Simulation summary

formula	symmetry	case	functional	result
hexagonal tungsten monocarbide	-	(0001) biaxial strain, ε = -1.5%	PET-OMAD-S (machine-learned potential)	ΔE vs. the undeformed cell 11.03 meV atom⁻¹; direction-averaged in-plane stress σ$_{ip}$ (positive for tension) -11.70 GPa
ScGaAl2P4	P4/mmm	+1% biaxial strain in the (001) plane	MACE-MPA-0 (machine-learned potential)	ΔE vs. the undeformed cell 2.267 meV atom⁻¹; direction-averaged in-plane stress σ$_{ip}$ (positive for tension) 2.051 GPa
In$_3$PAs$_2$	P3m1	(0001) biaxial strain, ε = -1.5%	SevenNet-l3i5 (machine-learned potential)	ΔE vs. the undeformed cell 4.069 meV atom⁻¹; direction-averaged in-plane stress σ$_{ip}$ (positive for tension) -1.553 GPa
wurtzite zinc monosulfide	P6$_3$mc	-3.6% uniaxial deformation along [11$\bar{2}$0]	PET-OMAD-S (machine-learned potential)	ΔE vs. the undeformed cell 7.742 meV atom⁻¹; longitudinal stress in uniaxial tension (+) or compression (−) -3.549 GPa